Calculations on Ti$_3$S$_5$Te (P31m, #157) with rVV10 yield a ΔH$_f$ of -1.31 eV atom⁻¹.